First-principles data

formula  space group  case  theory  remark  calculated band gap Eg [eV]
hexagonal ZrNbRuC(11-20) surface  #187  7.8 Å thick film  HSE12s  -  0.00
orthorhombic VIr2Al8(001) surface  #71  16.6 Å thick film  HSE06  -  0.00
GaAl4N5  Immm  (001) surface, 7.2 Å film  HISS  -  2.41
tetragonal Mn2FeB2  #127  -  PBEsol  -  0.00
tetragonal Mn4Co3Ni(110) surface  #123  8.0 Å thick film  PBEsol  -  0.00
cubic Cs2InCrI6(110) surface  #225  16.6 Å thick film  HISS  not the ground state; doubtful: the k-mesh, or the interpolation on it, may be too coarse  1.13
RbTlS  C2/m  (110) surface, 8.4 Å film  HISS  -  1.89
ZrTi3Ni8  Immm  -  PBEsol  -  0.00
monoclinic CaOBr  #12  -  r2SCAN  -  3.64
MgCd2Hf3N6  P31m  -  rSCAN  -  2.04
Mg4La2PtCu  Amm2  -  OFR2  -  0.00
Sc2Ti2Sn2O  I4/mmm  (100) surface, 8.2 Å film  HSE06  -  0.00
monoclinic SrFeO2Cl  #12  -  PBEsol+DMFT  not the ground state  4.00
orthorhombic Nb2AsP(010) surface  #44  5.1 Å thick film  r2SCAN  -  0.00
monoclinic ScIn2GaN4(010) surface  #12  8.0 Å thick film  HLE16  -  0.00
orthorhombic La2GaTe  #63  -  r2SCAN  -  0.00